S at the Σ3 (112)[1-10] symmetric tilt grain boundary in bcc W (one solute atom per 0.74 nm²) was studied in DFT (PBEsol) (remark: the same calculation in r2SCAN missed its lab check), where its minimum segregation energy over all sites, relative to a substitutional site in bulk W (negative if bound) equals -0.55 eV.